DFT results

Calculations on phosphorus incorporated on the selenium sublattice (P_{Se}) in cristobalite-like germanium diselenide in #122 with HSE06 yield a P–Ge nearest-neighbour bond length for charge +1 of 2.28 Å, a P displacement from the ideal lattice site, charge state +1 of 0.90 Å, a P–Ge nearest-neighbour bond length for charge 0 of 2.33 Å, a P displacement from the ideal lattice site, charge state 0 of 0.19 Å, a P–Ge nearest-neighbour bond length for charge -1 of 2.24 Å and a P displacement from the ideal lattice site, charge state -1 of 0.09 Å.